Calculated properties

- C₂Ta₃Ti (P2₁/c), partner: sapphire(0001): r2SCAN meta-GGA work of adhesion on sapphire(0001) (r2SCAN) 2.47 J m⁻², wetting ratio W_a/W_c on α-Al₂O₃(0001) from the r2SCAN meta-GGA 0.36, γ_int with α-Al₂O₃(0001) (r2SCAN) 2.85 J m⁻²